Simulation summary

When SiBrI$_{3}$/ZrSi$_{2}$(021) (c < a < b setting, Si-terminated) is calculated with detailed balance with unit sticking on r2SCAN+rVV10//rev-vdW-DF2 (remark: the same calculation in rev-vdW-DF2 missed its lab check on binding energies; an adsorbed state has a lower form, perhaps behind a barrier; some starts fell apart, so it may be short-lived), the log10 of the desorption rate constant in s⁻¹ at 200 °C is 9.7, the log10 of the desorption rate constant in s⁻¹ at 300 °C is 10.9 and the log10 of the desorption rate constant in s⁻¹ at 400 °C is 11.6. We ran detailed balance with unit sticking on rev-vdW-DF2 on AlH2Cp adsorbed on Al-terminated D023-ZrAl3(110) (remark: this method missed its lab check on binding energies) and found that its log10 of the desorption rate constant in s⁻¹ at 200 °C is -7.6, its log10 of the desorption rate constant in s⁻¹ at 300 °C is -3.2 and its log10 of the desorption rate constant in s⁻¹ at 400 °C is -0.1. When AlCp adsorbed on Al-terminated NiAl(100) is calculated with detailed balance with unit sticking on optB88-vdW//rev-vdW-DF2 (remark: the same calculation in rev-vdW-DF2 missed its lab check on binding energies; an adsorbate's ring lies on the surface, and has nearly left its metal), the log10 of the desorption rate constant in s⁻¹ at 200 °C is -9.7, the log10 of the desorption rate constant in s⁻¹ at 300 °C is -4.8 and the log10 of the desorption rate constant in s⁻¹ at 400 °C is -1.4. When the SiH$_{3}$F/HfSi(210) adsorption system (Si-terminated surface, crystal axes chosen so that b < c < a) is calculated with detailed balance with unit sticking on RPBE//rev-vdW-DF2 (remark: the same calculation in rev-vdW-DF2 missed its lab check on binding energies), the log10 of the desorption rate constant in s⁻¹ at 200 °C is 9.1, the log10 of the desorption rate constant in s⁻¹ at 300 °C is 10.4 and the log10 of the desorption rate constant in s⁻¹ at 400 °C is 11.3. We ran detailed balance with unit sticking on rev-vdW-DF2 on Ru(acac)3* on Al/Ru-terminated RuAl(110) (acac: acetylacetonate) (remark: this method missed its lab check on binding energies) and found that its log10 of the desorption rate constant in s⁻¹ at 200 °C is -20.2, its log10 of the desorption rate constant in s⁻¹ at 300 °C is -12.7 and its log10 of the desorption rate constant in s⁻¹ at 400 °C is -7.5. When Al(CH$_{3}$)$_{2}$F surface species on a Ni$_{2}$Al$_{3}$(10-11) slab with aluminum termination is calculated with detailed balance with unit sticking on optB88-vdW//rev-vdW-DF2 (remark: the same calculation in rev-vdW-DF2 missed its lab check on binding energies), the log10 of the desorption rate constant in s⁻¹ at 200 °C is -1.7, the log10 of the desorption rate constant in s⁻¹ at 300 °C is 1.6 and the log10 of the desorption rate constant in s⁻¹ at 400 °C is 3.8. When Mo(CO)6 on Si-terminated Mo5Si3(110) is calculated with detailed balance with unit sticking on rev-vdW-DF2 (remark: this method missed its lab check on binding energies), the log10 of the desorption rate constant in s⁻¹ at 200 °C is 13.1, the log10 of the desorption rate constant in s⁻¹ at 300 °C is 13.6 and the log10 of the desorption rate constant in s⁻¹ at 400 °C is 13.9.